First-principles data

DFT (PBEsol) predicts that Cd3Mg2STe4 (Cm) has an energy of formation of -0.61 eV/atom.
r2SCAN meta-GGA gives cubic YC (Fm-3m) an energy of formation of -0.15 eV/atom.
HSE06 hybrid DFT gives monoclinic Sn2H2Cl4 (P21/c) (+2% biaxial strain parallel to (001), zero out-of-plane strain) a theoretical band gap of 4.40 eV.
SCAN predicts that tetragonal MgPd5Al4 (P4/mmm) (-3% biaxial strain parallel to (100), zero out-of-plane strain) has a density of states within about 0.2 eV of the Fermi level of 0.314 states/eV per atom.
MACE-MPA-0+D3(BJ) (machine-learned potential) predicts that trigonal SrMnSeO6 (P312) has a shear modulus (Hill average) of 48.79 GPa, a Young's modulus (Hill average) of 126.4 GPa, an elastic constant C11 of 213.7 GPa, an elastic constant C12 of 89.24 GPa, an elastic constant C13 of 59.74 GPa and an elastic constant C33 of 125.5 GPa.
PET-OMat-S (machine-learned potential) predicts that tetragonal Na2GeMoN4 (I-4) (remark: without LO-TO splitting) has a top optical phonon of 931 cm-1.
rVV10 predicts that triclinic C3H6N10O3 (P1) (at 8 GPa) has a hole mass (harmonic mean over directions) of 1.817 m_e.
DFT-LDA predicts that tetragonal TiCrIr6 (P4/mmm) has a net moment of 0.03 μB/atom.
DFT (PBEsol) gives MgLuAg2 (P4/mmm) a bulk modulus of 75 GPa.
SevenNet-0 (machine-learned potential) gives orthorhombic AgSn2Se3 (Immm) (biaxially strained by +2% in the (001) plane) a volume of 25.6 Å³/atom.
r2SCAN meta-GGA predicts that tetragonal MnFeIr2Co2In2 (P-4m2) has a net moment of 1.24 μB/atom.
HSE06 hybrid DFT gives hexagonal TaGe (P63/mmc) a theoretical band gap of 0.00 eV.
MACE-MPA-0 (machine-learned potential) gives rhombohedral Co2NiAl5 (R-3m) an energy of formation of 0.00 eV/atom.
r2SCAN meta-GGA gives monoclinic Zr3Pd2Ni2Bi2Sb2 (Pm) an energy of formation of -0.55 eV/atom.
r2SCAN+D3(BJ) gives orthorhombic B4N2PAs (Pmm2) an energy of formation of -0.15 eV/atom.
r2SCAN meta-GGA gives ferroelectric LiTaO3 (R3c) (+2.25% shear deformation between [0001] and [11-20]) a mean electron mass of 0.97 m_e.
HSEsol predicts that monoclinic Mg3Zn3S2Se4 (Cm) has a theoretical band gap of 2.90 eV.
HSE06+D3(BJ) predicts that orthorhombic GeAsSe (Pnna) (ε_[100] = +4.5%, uniaxial) has a theoretical band gap of 2.10 eV.
r2SCAN+SOC gives BaIrRh2In4 (R-3m) a theoretical band gap of 0.00 eV.
MACE-MPA-0 (machine-learned potential) gives rhombohedral HfW2C2 (R-3m) an energy of formation of -0.45 eV/atom.
SevenNet-l3i5+D3(BJ) (machine-learned potential) gives trigonal Mg2Ga2Te2Se3 (P-3m1) a shear modulus (Hill average) of 10.65 GPa, a Young's modulus (Hill average) of 28.93 GPa, an elastic constant C11 of 55.29 GPa, an elastic constant C12 of 32.07 GPa, an elastic constant C13 of 18.26 GPa and an elastic constant C33 of 57.77 GPa.
r2SCAN meta-GGA predicts that orthorhombic Al4B3P7 (Imm2) (at the lattice parameters of Al4B3As7) (remark: doubtful) has a mean electron mass of 0.34 m_e.
MACE-MPA-0 (machine-learned potential) predicts that Ti2SiCrC4 (P3m1) has a lowest optical phonon at the zone centre (negative if imaginary) of 92.81 cm⁻¹.
PET-OMat-S (machine-learned potential) gives rhombohedral Co3Ni4 (R3) an elastic constant C44 of 84.70 GPa, a Poisson's ratio (Hill average) of 0.267, a longitudinal speed of sound in a polycrystal of 5.836 km/s, a transverse speed of sound in a polycrystal of 3.291 km/s and an elastic Debye temperature of 493.6 K.